Simulation summary

UIr2 [Fd-3m], La substituting for U, 1 in 8 by SOGGA (remark: doubtful) → total spin magnetic moment of the cell 7.607 μ_B